Computed values

formula; symmetry; system; functional; remark; result
4H-SiC; P6₃mc; Si-Mg pair (Si_{C}–Mg_{Si}), 4H polytype, charge -1, spin 1/2, on the quasi-cubic site of C and the quasi-cubic site of Si, about C3v symmetry, nucleus: C with 4 Si at 1.87 to 1.89 Å, 5.8 Å from the atom with the most spin, mean of 6 alike; PBEsol on HSE06 geometries; -; "isotropic ¹³C hyperfine coupling a 1.95 MHz; axial ¹³C hyperfine coupling b (A∥ = a + 2b) 0.37 MHz; net spin on the atom (in its Voronoi cell) 0.004 electrons"
wurtzite GaN co-doped with Ca (8.33% of cation sites) and Si (8.33% of cation sites); -; biaxially strained (0%) (0001) film, single Ga₄₀Ca₄Si₄N₄₈ SQS, coherent polarization reversal through the layered hexagonal phase; HSE06 on r2SCAN+rVV10 geometries; -; calculated band gap (at the transition state) 2.89 eV
m-HfO₂; -; F-Nb pair (Fᵢ–Nb_{Hf}), charge -2, spin 1, about C1 symmetry, nucleus: Nb with 7 O at 2.07 to 2.33 Å, part of the defect and with the most spin; HSE06 hybrid DFT; -; "net spin on the atom (in its Voronoi cell) 1.482 electrons; net s spin on the atom (in its PAW sphere) 0.010 electrons; net p spin on the atom (in its PAW sphere) 0.013 electrons; net d spin on the atom (in its PAW sphere) 1.418 electrons"
Ni2Al3; P-3m1; Cd on Al's site, the lowest of the inequivalent sites, rich limits set by the pure elements or spontaneous vacancies, ignoring other compounds; r2SCAN meta-GGA; not checked against measurements; "solution energy (Ni-rich, Cd from bulk Cd) 0.49 eV; solution energy (Al-rich, Cd from bulk Cd) 1.56 eV"
La,Ta-codoped polar orthorhombic Hf₀.₅Zr₀.₅O₂ (Pca2₁) with 6.25% La and 6.25% Ta on the cation sites; -; film orientation (001), biaxial strain -2%, one Hf₁₄Zr₁₄La₂Ta₂O₆₄ SQS, switching path: uniform, via tetragonal; r2SCAN meta-GGA; not checked against measurements; "switching barrier 41.5 meV per formula unit; energy of the reversed state relative to the start, with the dopants left in place -8.3 meV per formula unit; spontaneous polarization (half the charge switched along c) 55.3 μC/cm²"
SiO₂(101) (α-cristobalite, 4.9 single silanols/nm²); -; band of the O-H stretch of OH bonded to Hf (2 modes per cell) at the reacting site before the step O-Hf(NEtMe)(OH)2* + H2O → O-Hf(OH)3* + HNEtMe (earlier: Hf(NEtMe)4 binds at O-H and loses NEtMe as HNEtMe, then H2O replaces the grafted group's NEtMe with OH, releasing HNEtMe (twice)), computational cell 1.6 nm² in area; DFT (PBEsol); "not checked against measurements; rough, from few k-points"; infrared intensity (per cell, summed over both in-plane directions) 180 km/mol
CoCp2 adsorbed on GaN(0001), with NH2 on three in four of the top Ga atoms and NH3 on the rest; -; associative (non-dissociative) adsorption at 0.95 nm⁻²; r2SCAN+rVV10; "not checked against measurements; the slab has an unscreened polarization field"; adsorption energy (negative if bound) -0.53 eV
SiO₂ on strained Si₀.₇₅Ge₀.₂₅(110), lattice-matched in-plane to Si; -; Si dangling bond (backed by three Si, a centre of the Pb family) near the interface, 0.7 Å into the Si0.75Ge0.25 from interface 2, total charge 0, reaction: Si-H + H2O → Si-OH + H2; r2SCAN+rVV10 + transition-state theory with a kT/h prefactor; "one path at one site in one model; the bonds that change differ from those named; the products have a lower arrangement; not checked against measurements"; "log10 of the zero-point-corrected reverse rate per second (at 125 °C) 0.8; log10 of the zero-point-corrected reverse rate per second (at 400 °C) 6.0"
HfB₂ (hafnium boride); P6/mmm; Ni interstitial; PBEsol on r2SCAN geometries; "not checked against measurements; may not be converged with the cell's size; it pushes an atom of B off its site"; solution energy (against bulk Ni) 6.26 eV
α-Al₂O₃; R-3c; Ge-C pair (Ge_{Al}–C_{O}), charge +1, spin 1, about C1 symmetry, nucleus: Ge with 1 C at 1.86 Å and 5 O at 1.86 to 2.03 Å, part of the defect, 1.86 Å from the atom with the most spin; DD-PBE0 on HSE06 geometries; the isotropic part lacks core polarization; "isotropic ⁷³Ge hyperfine coupling a 22.2 MHz; axial ⁷³Ge hyperfine coupling b (A∥ = a + 2b) 0.49 MHz"
reaction of MoCl₂F₃ with HF to form MoClF₄ and HCl in the gas phase; -; -; r2SCAN-D4//ωB97X-D3(BJ); the same calculation in ωB97M-V missed its lab check on transition metals' reaction enthalpies; reaction enthalpy at 298 K -8.3 kJ/mol
V2AlC; P63/mmc; B trapped at a vacancy of Al, B next to 6 V and 6 Al, including the vacancy's formation, B taken from B2H6 with release of H2, removed Al referred to the pure element; PBEsol on rescaled r2SCAN geometries; not checked against measurements; "solution energy (without zero-point energy) 2.15 eV; solution energy (with zero-point energy from r2SCAN) 1.75 eV"
NaCl (sodium chloride); Fm-3m; pure shear stress on the (111) plane in the [11-2] direction; r2SCAN meta-GGA; past the first instability in r2SCAN; strain energy (at 49% shear strain) 236.2 meV/atom
interstitial hydrogen near the Si₃N₄/Si(111) heterointerface; -; 5.8 Å into Si from interface 1, 2 Si bonds at q = +1, 1 Si bonds at q = -1; HSE06 hybrid DFT; "one site in one model; this method missed its lab check"; isotropic Si-29 hyperfine coupling of the atom with the most spin (charge state 0) -130.2 MHz
shorted capacitor of wurtzite Al₀.₆₇Sc₀.₃₃N (0001) on Pt(111) and under Au(111); -; 8 cation planes thick, ordered alloy with zigzag chains of the rarer cation, fcc Pt and fcc Au strained to fit the film, abrupt single-domain model, polarized toward the top interface; r2SCAN+rVV10; the same calculation in HSE06 missed its lab check; "electron barrier (interface that the polarization points away from) 1.76 eV; electron barrier (interface that the polarization points toward) 1.45 eV; hole barrier (interface that the polarization points away from) 1.41 eV; hole barrier (interface that the polarization points toward) 1.73 eV"
reactant complex (RC) for the abstraction Ta(CH₃O)₅(g) + CH₃(g) → Ta(CH₃O)₄(HCHO)(g) + CH₄(g); -; spin multiplicity 2; r2SCAN-D4//ωB97X-D3(BJ); not checked against measurements; enthalpy at 298 K relative to the separated reactants -6.4 kJ/mol